{"formula": "AgMg4Zn", "sg": "Cmmm", "xc": "MACE-MPA-0 (machine-learned potential)", "formation energy from the elements [eV/atom]": -0.10}
{"formula": "WV3S8", "sg": "P-6m2", "xc": "rVV10", "formation energy from the elements [eV/atom]": -0.97}
{"formula": "GaBiS2", "sg": "P2/c", "xc": "BEEF-vdW", "formation energy from the elements [eV/atom]": -0.46}
{"formula": "ScAgSi", "sg": "P-6m2", "xc": "AM05", "formation energy from the elements [eV/atom]": -0.52}
{"formula": "SiGeO4", "sg": "Pnc2", "xc": "r2SCAN+D3(BJ)-ATM", "formation energy from the elements [eV/atom]": -2.33}
{"formula": "Sr2Ca2Zn2BiAs3", "sg": "Cm", "xc": "PET-OMat-S (machine-learned potential)", "formation energy from the elements [eV/atom]": -0.90}
{"formula": "TaWRu4Pt2", "sg": "C2/m", "xc": "MS-PBEl", "formation energy from the elements [eV/atom]": -0.33}
{"formula": "Sr3CaF8", "sg": "I4/mmm", "xc": "SOGGA", "formation energy from the elements [eV/atom]": -3.89}